First-principles data

C7H5P [#7] / rVV10 / electron effective mass 2.14 electron masses
Pb3ZnLa5 [#193], ε_biax = +1.6% in the (0001) plane, all other strains zero / PBEsol / density of states within about 0.4 eV of the Fermi level 1.143 states/eV per atom / energy relative to the unstrained cell 6.639 meV/atom / mean in-plane stress, positive in tension 2.114 GPa
WTiSe3Te [P-3m1] / rev-vdW-DF2 / density of states within about 0.4 eV of the Fermi level 0.328 states/eV per atom
B11 TiAu [P4/nmm] / SCAN / density of states within about 0.2 eV of the Fermi level 0.506 states/eV per atom / mean Fermi velocity 4.169 10⁵ m/s
CrScO4 [#141], I41/amd symmetry prior to optimization / MS-B86bl / magnetic moment 0.17 μB per atom
GeHf6C6Sn [#160] / optB88-vdW / volume 17.3 Å³ per atom
Al2Ti6P [#189] / r2SCAN / formation energy -0.62 eV per atom
C4H20Cl6Ir2O6 [#2], ε_biax = +1.6% in the (001) plane, all other strains zero / r²SCAN+D3(BJ)-ATM (remark: doubtful) / hole mass (harmonic mean over directions) 8.138 m_e
PdSiS [#29] / PBEsol / formation energy -0.61 eV per atom
La4Ni6Pt2SiGe7 [I-42m] / SevenNet-0 (machine-learned potential) / elastic constant C44 28.67 GPa / Poisson's ratio (Hill average) 0.387
MnAu9Ni2 [P4/mmm] / PBEsol+DMFT / largest lasting moment of a d shell in the paramagnet 3.837 μB / largest instantaneous moment of a d shell 3.909 μB
Al2In4Sb3As3 [#156] / r2SCAN / formation energy -0.31 eV per atom